1. WSb2 in I4/mcm: SCAN formation energy from the elements 0.38 eV/atom